With PET-OMAD-S (machine-learned potential), we obtain for a niobium substitutional on titanium in TiCaSb2 (R-3m) (1 in 7) a substitution energy E_sub of 1.00 eV.